compound, symmetry, case, method, result
Rb2Cd2TeSe2, C2/m, -, r2SCAN+rVV10, mean atoms-in-molecules (AIM) basin volume for Rb 29.5 Å3; mean atoms-in-molecules (AIM) basin volume for Cd 22.5 Å3; mean atoms-in-molecules (AIM) basin volume for Te 50.9 Å3; mean atoms-in-molecules (AIM) basin volume for Se 38.9 Å3
MgZn₃O₄, Pmn2₁, -, r2SCAN meta-GGA, electron DOS mass mde 0.26 m_0; effective density of states in the conduction band at 300 K 3.4e+18 cm^-3; energy difference between the first and second conduction bands 4.16 eV; mh 2.6 m_0; valence-band density-of-states effective mass 3.7 m_0; NV (300 K) 1.8e+20 cm^-3
HfCuGe, Pnma, -, r2SCAN meta-GGA, maximum ρλ over the transport axes 25.1 ×10⁻¹⁶ Ω m²
TbIrSi₃, I4mm, -, r2SCAN meta-GGA, K0 140 GPa
ZnVAs2O7, P21/c, -, r2SCAN+U, electron DOS mass mde 6.9 m_0; effective density of states in the conduction band at 300 K 4.5e+20 cm^-3; separation between the lowest conduction band and the next one of the same spin 0.00 eV; energy offset to the CBM of the other spin channel 0.59 eV; mh 10 m_0; valence-band density-of-states effective mass 8.5 m_0
La₃ZnGa₂, P3̄m1, -, r2SCAN meta-GGA, occupation n_4s per Ga atom 1.2; barycentre of the filled part of the Ga 4s band referenced to the Fermi energy -5.81 eV; occupation n_4p per Ga atom 2.1; barycentre of the filled part of the Ga 4p band referenced to the Fermi energy -1.30 eV
Pt₇BiSb₂, I4/mmm, -, r2SCAN meta-GGA, N_5d(EF) of Pt in states/(eV·Pt atom) 0.21; N_6s(EF) of Bi in states/(eV·Bi atom) 0.052; N_6p(EF) of Bi in states/(eV·Bi atom) 0.25; N_5s(EF) of Sb in states/(eV·Sb atom) 0.098; N_5p(EF) of Sb in states/(eV·Sb atom) 0.13
tetragonal Rb2TeI6, P4/mnc, -, r2SCAN+rVV10, ΔEf -0.89 eV atom⁻¹
V3CoN, Cmcm, -, r2SCAN meta-GGA, mean atoms-in-molecules (AIM) basin volume for V 10.1 Å3; mean atoms-in-molecules (AIM) basin volume for Co 15.7 Å3; mean atoms-in-molecules (AIM) basin volume for N 9.5 Å3
C₁₃H₁₃ClCuN₂O₃, P1̄, -, r2SCAN+rVV10, opposite-spin valence band edge below the VBM 0.12 eV; energy separation between the spin-up and spin-down conduction band minima 0.52 eV
Li₂FeF₆, P4₂/mnm, -, r2SCAN+U, Curie-Weiss temperature θCW -4.2 K
CuMgMn₃O₈, C2/m, -, r2SCAN+U, effective electron mass at 13° to the a direction 0.86 m_0; me* along b 1.3 m_0; electron effective mass at 13° from c* 1.7 m_0
SrPdAgAs₂, P4/nmm, -, r2SCAN meta-GGA, occupation n_4p per As atom 4.0; barycentre of the filled part of the As 4p band referenced to the Fermi energy -3.23 eV
Li2CuW2O8, P-1, -, r2SCAN shifted to the HSE06 gap, static index of refraction (electronic only) 2.07; electronic dielectric constant 4.27; refractive index at 589 nm 2.11; long-wavelength refractive-index anisotropy 0.094; 589 nm birefringence 0.107; Abbe number (νd) 32
CaBi₂TeO₈, Cmmm, -, r2SCAN meta-GGA, 450 nm reflectance 21 %; 550 nm reflectance 15 %; 633 nm reflectance 14 %; 650 nm reflectance 13 %
AgInSnS₄, Imma, -, r2SCAN meta-GGA, electron DOS mass mde 0.18 m_0; effective density of states in the conduction band at 300 K 1.9e+18 cm^-3; energy difference between the first and second conduction bands 0.21 eV; mh 0.89 m_0; valence-band density-of-states effective mass 3.1 m_0; NV (300 K) 1.4e+20 cm^-3
Cs₂YPuS₄, P2/m, -, r2SCAN+rVV10, saturation magnetic polarisation Js 0.25 T
Sr₃Al₂N₄, Pnna, -, r2SCAN meta-GGA, r2SCAN Eg w/o SOC 2.43 eV
Ag3AsO4, R3c, -, r2SCAN meta-GGA, electron DOS mass mde 0.44 m_0; effective density of states in the conduction band at 300 K 7.3e+18 cm^-3; energy difference between the first and second conduction bands 4.01 eV; mh 2.4 m_0; valence-band density-of-states effective mass 5.6 m_0; NV (300 K) 3.4e+20 cm^-3
beta-gallium oxyhydroxide, Pmn2₁, -, r2SCAN meta-GGA, elastic stiffness constant C11 362 GPa; elastic stiffness constant C12 85.1 GPa; elastic stiffness constant C13 116 GPa; elastic stiffness constant C22 263 GPa; elastic stiffness constant C23 56.9 GPa; elastic stiffness constant C33 272 GPa
Cu₅ZnAl₂, P4/mmm, -, r2SCAN meta-GGA, occupation n_3d per Cu atom 9.8; barycentre of the filled part of the Cu 3d band referenced to the Fermi energy -3.69 eV; occupation n_3d per Zn atom 10; barycentre of the filled part of the Zn 3d band referenced to the Fermi energy -8.00 eV; occupation n_3p per Al atom 3.0; barycentre of the filled part of the Al 3p band referenced to the Fermi energy -4.03 eV
Ca3Ni6GaB2, R-3m, -, r2SCAN meta-GGA, N_3d(EF) of Ca in states/(eV·Ca atom) 0.28; N_3d(EF) of Ni in states/(eV·Ni atom) 0.47; N_4s(EF) of Ga in states/(eV·Ga atom) 0.027; N_4p(EF) of Ga in states/(eV·Ga atom) 0.77; N_2p(EF) of B in states/(eV·B atom) 0.30
Hf4ZrCo5, P4/mmm, -, r2SCAN meta-GGA, K0 148 GPa
Ca2Pt3ZnAl4, P-4m2, -, r2SCAN meta-GGA, occupation n_5d per Pt atom 9.2; barycentre of the filled part of the Pt 5d band referenced to the Fermi energy -3.87 eV; occupation n_3d per Zn atom 9.9; barycentre of the filled part of the Zn 3d band referenced to the Fermi energy -7.73 eV; occupation n_3p per Al atom 2.4; barycentre of the filled part of the Al 3p band referenced to the Fermi energy -3.29 eV
LaScP, P4/nmm, -, r2SCAN meta-GGA, maximum ρλ over the transport axes 49.8 ×10⁻¹⁶ Ω m²; spin polarisation of the current 55 %
TiGaAl₂, P4/mmm, -, r2SCAN meta-GGA, K0 115 GPa
Mn2NiPtSb2, R3m, 121Sb Mössbauer spectrum, r2SCAN meta-GGA, mean isomer shift δ with respect to InSb 1.69 mm/s
Rb₂VO(P₂O₇), Pnma, -, r2SCAN+U, first-order pressure coefficient of the electronic gap 22.8 meV/GPa; calculated band-gap deformation potential dE_g/d ln V -0.65 eV; calculated aV (lowest direct gap) -0.65 eV; logarithmic volume derivative of the magnetic moment 0.06; bulk modulus (K) 28.3 GPa
RaNiH6, R-3m, -, r2SCAN meta-GGA, occupation n_3d per Ni atom 8.7; band center ε_3d − E_VBM of occupied Ni states -1.21 eV; occupation n_1s per H atom 1.3; band center ε_1s − E_VBM of occupied H states -1.77 eV
CsK2F3, P-3m1, -, r2SCAN meta-GGA, nearest-neighbour K–F distance 2.70 angstrom; nearest-neighbour Cs–F distance 2.94 angstrom
LaYPd₄In₂, P6̄m2, -, r2SCAN meta-GGA, occupation n_5d per La atom 2.0; barycentre of the filled part of the La 5d band referenced to the Fermi energy -2.39 eV; occupation n_4f per La atom 0.2; barycentre of the filled part of the La 4f band referenced to the Fermi energy -2.31 eV; occupation n_4d per Y atom 1.9; barycentre of the filled part of the Y 4d band referenced to the Fermi energy -2.52 eV
Ba₃Pd₄Zn₇, C2/m, -, r2SCAN meta-GGA, ΔEf -0.45 eV atom⁻¹